When Mg3V2O8 (space group Cmce, orthorhombic) (+3.6% uniaxial strain along [001], other dimensions held) is calculated with HSE06, the computed smallest valence-to-conduction band gap at the same k-point is 4.922 eV. Experimentally, unstrained Mg3V2O8 (Cmce) has an optical gap of 3.85 eV (fundamental absorption boundary, optical absorption). When K2HgSiSe4 (space group I-42m, tetragonal) (-2.4% uniaxial strain along [001]) is calculated with HSE06, the computed smallest valence-to-conduction band gap at the same k-point is 2.928 eV. We ran HSE06 on Li2InAlSe2S2 (space group C2) and found that its computed smallest valence-to-conduction band gap at the same k-point is 2.995 eV. When InBN2 (space group P-4m2, tetragonal) (at 4.5 GPa) is calculated with HSE06, the computed smallest valence-to-conduction band gap at the same k-point is 2.066 eV. We ran HSE06 on K2YO6I (space group Fm-3m, cubic) (+2% biaxial strain in the (001) plane) and found that its computed smallest valence-to-conduction band gap at the same k-point is 4.150 eV, its strain energy per atom is 9.579 meV/atom and its average in-plane stress (tensile positive) is 5.233 GPa. When Y2ZrO5 (space group Cmcm, orthorhombic) is calculated with r2SCAN+D3(BJ), the computed smallest valence-to-conduction band gap at the same k-point is 2.497 eV. We ran evGW0@r2SCAN on C2Cl4S2 (space group P2_1/c, monoclinic) and found that its computed smallest valence-to-conduction band gap at the same k-point is 5.649 eV. When LiBiS2 (space group R-3m) (+1.5% biaxial strain in the (0001) plane) is calculated with DD-r2SCANH, the computed smallest valence-to-conduction band gap at the same k-point is 2.114 eV. We ran DD-r2SCANH on SrPbF6 (space group Fm-3m, cubic) (on the lattice of SrThF6) and found that its computed smallest valence-to-conduction band gap at the same k-point is 10.07 eV. When MgSiO3 post-perovskite (space group Cmcm, orthorhombic) (+1% uniaxial strain along [010]) is calculated with WC, the computed smallest valence-to-conduction band gap at the same k-point is 4.695 eV. Measurements on unstrained MgSiO3 (enstatite, Pbca) find a band gap of 8.8 eV (300 K, normal-incidence specular reflectance). When HgMg3S4 (space group R3m, rhombohedral) is calculated with r2SCANh, the computed smallest valence-to-conduction band gap at the same k-point is 2.243 eV. When ZnO (space group P42/mmc) is calculated with HSE06 (remark: doubtful), the computed smallest valence-to-conduction band gap at the same k-point is 1.464 eV. When ZnO (hexagonal, P63mc) is measured, the band gap is 3.3 eV. When HfZrS2Se2 (space group Cm, monoclinic) is calculated with rVV10, the computed smallest valence-to-conduction band gap at the same k-point is 0.616 eV. We ran DD-RSH-CAM on CuPt-ordered GaAlAs2 (at 1.5 GPa) and found that its computed smallest valence-to-conduction band gap at the same k-point is 1.896 eV. When PbZn3Se2Te2 (space group R3m, rhombohedral) is calculated with SCAN+rVV10, the computed smallest valence-to-conduction band gap at the same k-point is 0.999 eV. We ran r2SCAN+D3(BJ) on GeS2 (space group Pna2_1, orthorhombic) and found that its computed smallest valence-to-conduction band gap at the same k-point is 2.849 eV.